Calculated properties

[r²SCAN] cesium titanium oxide Cs3Ti8O16 (Cm): atomic volume = 16 Å³ per atom
[r²SCAN] Na4Sb2O5 (P1): atomic volume = 16 Å³ per atom
[r²SCAN] ScPt5Ga2 intermetallic (Pbam): atomic volume = 16 Å³ per atom
[r²SCAN] KNaPtCuSn2 (P21/c): atomic volume = 23 Å³ per atom